DFT results

Within PET-OMat-S+D3(BJ) (machine-learned potential), In4AlGaSe3S3 in Cm is found to have a bulk modulus of 28 GPa.
In2Ga3As4Sb in R3m was studied in PET-OMAD-S (machine-learned potential), where its bulk modulus equals 54 GPa.
Co2PtAl in I4/mmm was studied in PET-OMat-S (machine-learned potential), where its bulk modulus equals 166 GPa.
In5P3Sb2 in I-4m2 was studied in PET-OMAD-S (machine-learned potential), where its bulk modulus equals 54 GPa.
Within DFT (PBEsol), YTaO4 in P21 is found to have a bulk modulus of 168 GPa.
SnPbGe2Se4 in P4/mmm was studied in DFT (LDA), where its bulk modulus equals 63 GPa.
Within PET-OMat-S (machine-learned potential), TiMoC in P3m1 is found to have a bulk modulus of 213 GPa.
Within PET-MAD-S 1.6 (machine-learned potential), SrCd3F8 in Pm-3m is found to have a bulk modulus of 101 GPa.
CuAg4Al in Pm was studied in PET-MAD-S 1.6 (machine-learned potential), where its bulk modulus equals 94 GPa.
Within SevenNet-l3i5 (machine-learned potential), Al3BP4 in P-43m is found to have a bulk modulus of 108 GPa.
BaSrLa2Cu2B2O10 in P4 was studied in SevenNet-l3i5 (machine-learned potential), where its bulk modulus equals 102 GPa.
Ba3Zr2TiO9 in P-3m1 was studied in DFT (PBE), where its bulk modulus equals 153 GPa.
PbSi5GeC5 in Cm was studied in PET-MAD-S 1.6 (machine-learned potential), where its bulk modulus equals 154 GPa.
GaAl3As3Sb in Cm was studied in DFT (LDA), where its bulk modulus equals 70 GPa.
Within DFT (PBEsol), CsCl-type thorium monophosphide is found to have a bulk modulus of 115 GPa. In the lab, ThP (Fm-3m) shows a bulk modulus of 137 GPa.
Nb4C2PS in P-6m2 was studied in PET-OMAD-S (machine-learned potential), where its bulk modulus equals 203 GPa.
Within WC, SiC7 in P-43m is found to have a bulk modulus of 338 GPa.
Within DFT (PBEsol), Zn2SeTe in P2 is found to have a bulk modulus of 62 GPa.
Within MACE-MPA-0 (machine-learned potential), ScInGaAlS6 in R3 is found to have a bulk modulus of 84 GPa.
Within PET-OMAD-S (machine-learned potential), NaLaAg2Zn2 in Cm is found to have a bulk modulus of 53 GPa.
Within PET-OMat-S (machine-learned potential), Sn3PtSe8 in R-3m is found to have a bulk modulus of 31 GPa.
Nb2AsP in Pmm2 was studied in PET-OMAD-S (machine-learned potential), where its bulk modulus equals 166 GPa.
In2Al2PAs3 in Amm2 was studied in MACE-MPA-0 (machine-learned potential), where its bulk modulus equals 68 GPa.
Within DFT (PBEsol), TiTa2NbC4 in Cmmm is found to have a bulk modulus of 320 GPa.
BiSbSTe2 in R3m was studied in PBE+D3(BJ), where its bulk modulus equals 40 GPa.
Within DFT (PBE), PtNi3Ge2Si2 in Amm2 is found to have a bulk modulus of 151 GPa.
Within PET-MAD-S 1.6 (machine-learned potential), In3Ga2AlAsN5 in P3m1 is found to have a bulk modulus of 131 GPa.
Zn5SeTe4 in Imm2 was studied in Stillinger-Weber (force field), where its bulk modulus equals 61 GPa.
Within PET-OMAD-S (machine-learned potential), InAlN2 in Pmn21 is found to have a bulk modulus of 160 GPa.
Within DFT (PBE), IrCoSi2 in P2_1 is found to have a bulk modulus of 237 GPa.
Within PET-OMAD-S (machine-learned potential), CuSeS in Pmn2_1 is found to have a bulk modulus of 84 GPa.
Within SevenNet-l3i5 (machine-learned potential), Li2CaSi in P4/mmm is found to have a bulk modulus of 33 GPa.